{"formula": "Li2CeMgSe4", "sg": "#10", "xc": "r²SCAN", "Li RMS displacement per axis at 0 K [angstrom]": 0.118, "Ce RMS displacement per axis at 0 K [angstrom]": 0.037, "Mg RMS displacement per axis at 0 K [angstrom]": 0.066, "Se RMS displacement per axis at 0 K [angstrom]": 0.045}
{"formula": "Rb2PtS2", "sg": "#71", "xc": "r2SCAN+rVV10", "Rb RMS displacement per axis at 0 K [angstrom]": 0.051, "Pt RMS displacement per axis at 0 K [angstrom]": 0.033, "S RMS displacement per axis at 0 K [angstrom]": 0.053}
{"formula": "Ca2ZrTiGe2O10", "sg": "P-1", "xc": "r²SCAN", "Ca RMS displacement per axis at 0 K [angstrom]": 0.053, "Zr RMS displacement per axis at 0 K [angstrom]": 0.034, "Ti RMS displacement per axis at 0 K [angstrom]": 0.040, "Ge RMS displacement per axis at 0 K [angstrom]": 0.035, "O RMS displacement per axis at 0 K [angstrom]": 0.057}
{"formula": "Sr3ZnPtO6", "sg": "#167", "xc": "r²SCAN", "Sr RMS displacement per axis at 0 K [angstrom]": 0.038, "Zn RMS displacement per axis at 0 K [angstrom]": 0.044, "Pt RMS displacement per axis at 0 K [angstrom]": 0.025, "O RMS displacement per axis at 0 K [angstrom]": 0.059}